HfSnSi$_{2}$O$_{8}$ [Cmmm] was studied in DD-r2SCANH, where its calculated largest E$_{g}$ near the Fermi energy equals 5.969 eV and its calculated electronic gap between occupied and empty levels equals 5.969 eV. The Zn$_{\mathrm{Cu}}$ defect in AgCuF$_{6}$ [R$\bar{3}$] (1 out of 4) was studied in PBE0-1/3, where its calculated largest E$_{g}$ near the Fermi energy equals 1.825 eV, its calculated electronic gap between occupied and empty levels equals 0.000 eV, its total magnetic moment per cell equals 1 μB and its maximum site-projected spin moment equals 1.342 μB. Within GW (G₀W₀@r2SCAN), the P$_{\mathrm{Sb}}$ defect in lithium tetrathioantimonate (Li$_{3}$SbS$_{4}$) [I$\bar{4}$2m] (1 out of 8) is found to have a calculated largest E$_{g}$ near the Fermi energy of 4.171 eV and a calculated electronic gap between occupied and empty levels of 4.171 eV. Within B1WC, Nb substituting for Cr in CoCrO4 [C2/c] (1 in 6) is found to have a calculated largest E$_{g}$ near the Fermi energy of 0.863 eV, a calculated electronic gap between occupied and empty levels of 0.827 eV, a total magnetic moment per cell of 19 μB and a maximum site-projected spin moment of 2.847 μB.